When the (10-10) surface of Ti3Ru2Sn3 (P-62m) (6.3 Å film) is calculated with PBEsol, the electronic density of states near the Fermi level (within about 0.2 eV) is 0.846 states/eV per atom.
When a two-dimensional crystal of Zr₂Pt₃Se₁₀ (C2/m, #12) (1L nanosheet) is calculated with rVV10, the mh* (harmonic average over directions) is 0.755 m0.
When the (100) face of CaGa₂SiN₄ (I4̄2m, #121) (9.8 Å thick film) is calculated with HISS+SOC, the ionisation energy is 6.5 eV.
When Ba₂Ag₂CoO₂Se₂ (I4/mmm, #139) is calculated with PBEsol, the magnetic moment per atom is 0.3 μ_B/atom.